Computed values

A Si atom (bonded to 2 N at 1.75 to 1.82 Å and 2 Si at 2.30 to 2.47 Å; 0.8 Å from the defect's centre; 3.9 Å into the amorphous Si3N4 from the interface at the Ga face (0001) of GaN) at an N vacancy (charge -1; 3.7 Å into the amorphous Si3N4 from the interface at the Ga face (0001) of GaN) in a stack of Si3N4/GaN structure with polar interfaces was studied in HSE06 ΔSCF (remark: atoms' shifts narrowly missed their lab check; one small model of the interface; includes a wider rearrangement of the stack; atoms move off their sites; the frozen core made Si's shifts 12% too large in test molecules), where its ΔBE(Si 2p) vs. the interior mean of defect-free amorphous Si3N4 equals -2.23 eV.
Within r²SCAN ΔSCF on r²SCAN+rVV10 geometries, a Si atom (in C6H15O3Si; bonded to 3 O, and to Ru of the surface) of reacted Si(OEt)4 (split into C6H15O3Si (on Al and Ru) and C2H5O (on Al and Ru)) on clean RuAl(110) (coverage 1.00 per nm²) (remark: its lab check passed, but had no case like this; other products may be lower) is found to have a Si 2p3/2 core-electron binding energy (CEBE) from EF on a scale anchored to one measured line of 101.33 eV.
TiO2:La,P (rutile, 1 La_Ti + 1 P_Ti in 8 f.u.) (lowest arrangement found, stress-free, space group P1) was studied in HSE06 on r²SCAN+rVV10 geometries (remark: not checked against measurements; the rutile cell is partly reconstructed), where its calculated band gap equals 4.44 eV.
Within harmonic transition-state theory on RPBE//rev-vdW-DF2, the reaction step from MoF6* and AlH2* to MoF5* and AlH2F* on the Mo(110) facet (remark: an adsorbed state has a lower form, perhaps behind a barrier; a lower path, on which other bonds change too, may exist; only an estimate, as no saddle converged) is found to have a log10(kf/s⁻¹) at 200 °C, per site at unit coverages of 11.5, a log10(kf/s⁻¹) at 300 °C, per site at unit coverages of 11.6 and a log10(kf/s⁻¹) at 400 °C, per site at unit coverages of 11.6.
Within rev-vdW-DF2//r²SCAN+rVV10, the reaction [C5H9O2]* + HfCp(NMe2)3 → NMe2* + [C5H9O2]Hf(C5H5)(NMe2)2* (HfCp(NMe2)3 = (cyclopentadienyl)tris(dimethylamido)hafnium) at a full inhibitor layer of pivalic acid (bound by tBuCOOH → C5H9O2* + ½ H2; 3.8 per nm²) on bare Ru(0001) surface (1.57 nm² cell) (remark: not checked against measurements; from a constrained structure, not a true saddle; its electronic state is in doubt) is found to have a ΔETS (vs. separated reactants) of 4.09 eV and an activation energy Ea referenced to the adsorbed state of 4.64 eV.
Within optB88-vdW//rev-vdW-DF2, the surface step CH3N(CH2)CHC(CH2)O* + O* → CH2N(CH2)CHC(CH2)O* + OH* on the (111) face of copper (remark: not checked against measurements) is found to have a ΔrE for separately adsorbed species of 0.06 eV.
Within DFT-HSE06, defect complex V_O + 2 F near the heterointerface of an amorphous SiO2 film on amorphous InGaZnO4 (0.3 Å into the amorphous SiO2 from interface 1) (remark: one site in one model; not checked against measurements) is found to have an EB (positive = exothermic binding) from 2 atomic F, same charge +1 on both sides of the reaction of 7.98 eV and an EB (positive = exothermic binding) from 2 atomic F, same charge 0 on both sides of the reaction of 9.60 eV.
Within B2GP-PLYP-D3(BJ)//ωB97X-D3(BJ), the dissociative attachment process e + SO2Br → O⁻ + SOBr in the gas phase (remark: not checked against measurements) is found to have a thermochemical threshold at 0 K of 2.28 eV.